Calculated properties

## Li5NCl2 (space group I-4m2)
r2SCAN+D4 results
E_f: -1.3 eV/atom

## Li8SnO6 (octalithium stannate) (space group R-3, no. 148)
HSE06 results
E_f: -1.9 eV/atom